Calculated properties

Crystal, Case, Method, Remark, In 1s XPS binding energy shift (initial-state approximation) referenced to the mean of all In sites in the defect-free film [eV], Change in the atom's initial-state In 1s binding energy on introducing the defect [eV]
amorphous In-Ga-Zn-O (In:Ga:Zn = 5:1:3), "In atom (bonded to 6 O; 2.72 Å from the defect) at interstitial H (charge -1; as a hydroxyl; nearest metals Zn at 2.4 Å, Zn at 2.4 Å, In at 2.7 Å, In at 2.7 Å and Ga at 2.7 Å)", r²SCAN, "not checked against measurements; a learned potential made the glass; it may ionize in a larger cell; metals trap two of the electrons, and in HSE06 such forms are almost never as stable as charge +1; without the cell's charged background, about 0.2 eV higher per unit of positive charge; with the core hole its sign may differ", -0.23, 0.32